DFT results

| formula | symmetry | theory | result | expt. |
|---|---|---|---|---|
| BeCo2 | #139 | r²SCAN | enthalpy of formation -0.11 eV per atom | - |
| 1T-TiSe2 | - | r2SCAN+rVV10 | volumetric mass density 5.17 g cm⁻³; atomisation energy per atom 4.74 eV per atom; DOS at the Fermi level 0.177 per eV per atom | density = 5.26 g/cm³ (hexagonal), cohesive energy = 4.49 eV per atom (heats of formation) |